monoclinic AuAl (No. 12) / r2SCAN meta-GGA / shear modulus 35 GPa / elastic modulus 94 GPa